Computed values

RbPtO6I (space group P312) by WC (remark: doubtful) -> m_h* (harmonic average over directions) 3.447 m_e